- dissociative ionization of gaseous TeO(OH)2 to TeO(OH)⁺ + OH + 2e⁻ by electron impact: ωB97M-V//ωB97X-D3(BJ) (remark: not checked against measurements) thermochemical threshold E_th(0 K) 11.94 eV
- gas-phase dissociative electron attachment e⁻ + ZnH(vinyl) → Zn(vinyl) + H⁻: B2GP-PLYP-D3(BJ)//ωB97X-D3(BJ) (remark: not checked against measurements) thermochemical threshold E_th(0 K) 2.81 eV
- gas-phase reaction e + AgCl → Ag⁺ + Cl + 2e: r2SCAN-D4//ωB97X-D3(BJ) (remark: not checked against measurements) thermochemical threshold E_th(0 K) 10.98 eV
- the gas-phase dissociative electron attachment e⁻ + SeCl(NH2) → SeCl + NH2⁻: CCSD(T)//ωB97X-D3(BJ) (remark: not checked against measurements) thermochemical threshold E_th(0 K) 1.87 eV
- gas-phase ion-pair formation e⁻ + MoOCl(OEt) → MoOCl⁻ + OEt⁺ (rearranged) + e⁻: CCSD(T)//ωB97X-D3(BJ) (remark: not checked against measurements; some of this molecule's thresholds have a large triples correction; a ground state's spin is unsure) thermochemical threshold E_th(0 K) 8.98 eV
- the gas-phase dissociative electron attachment e⁻ + AgCl(PMe3) → Ag(PMe3) + Cl⁻: PBE0-D3(BJ)//ωB97X-D3(BJ) (remark: not checked against measurements) thermochemical threshold E_th(0 K) 0.98 eV
- gas-phase ion-pair dissociation e⁻ + ReOCl → ReCl⁺ + O⁻ + e⁻: ωB97M-V//ωB97X-D3(BJ) (remark: not checked against measurements; includes a large, rough spin-orbit shift) thermochemical threshold E_th(0 K) 13.06 eV
- the gas-phase dissociative ionization e⁻ + SnF2Br → SnF2⁺ + Br + 2 e⁻: B2GP-PLYP-D3(BJ)//ωB97X-D3(BJ) (remark: not checked against measurements) thermochemical threshold E_th(0 K) 12.14 eV
- gas-phase ion-pair formation e⁻ + Hf(MeCp)Me → HfMe⁺ + MeCp⁻ + e⁻: ωB97M-V//ωB97X-D3(BJ) (remark: not checked against measurements; spin-contaminated) thermochemical threshold E_th(0 K) 9.07 eV
- dissociative ionization of gaseous AlCl(NH2)2 by electron impact to give AlCl(NH2) + NH2⁺ + 2 e⁻: ωB97M-V//ωB97X-D3(BJ) (remark: not checked against measurements) thermochemical threshold E_th(0 K) 15.77 eV
- dissociative ionization of gaseous SiCl(OH)3 to SiCl(OH)2⁺ + OH + 2e⁻ by electron impact: ωB97M-V//ωB97X-D3(BJ) (remark: not checked against measurements) thermochemical threshold E_th(0 K) 12.82 eV
- gas-phase ion-pair formation e⁻ + GeCl2(OMe) → GeCl(OMe)⁺ + Cl⁻ + e⁻: ωB97M-V//ωB97X-D3(BJ) (remark: not checked against measurements) thermochemical threshold E_th(0 K) 7.89 eV